Within r2SCAN molecular dynamics, the recoil ejection of AlH from the surface of (111) surface of aluminum, initially bare, with 3.6 hydrogen atoms added per square nanometer (outward momentum normal to the surface imparted to the entire AlH moiety, attached via 6 Al–Al bonds with its Al lying 1.61 Å beneath the topmost atom, 0.83 nm² simulation cell, 0 K) (remark: not checked against measurements) is found to have an outward E_kin of AlH after escape (estimate for 3.645 eV recoil) of 0.13 eV and an outward E_kin of AlH after escape (estimate for 4.735 eV recoil) of 1.33 eV.